Computed values

aqueous [Sn(C2H4NO2)(OH)4]⁻, octahedral, singlet, ligand bound by 1 amine N and 1 carboxyl O; ligand, in any protonation state: glycinate | B3LYP-D4/C-PCM with no outer waters | d(Sn–O_carboxyl) 2.191 angstrom | tin–amine nitrogen bond length 2.274 angstrom | minimum tin–oxygen bond length to an OH ligand 2.045 angstrom | longest Sn–O(hydroxide) bond length 2.058 angstrom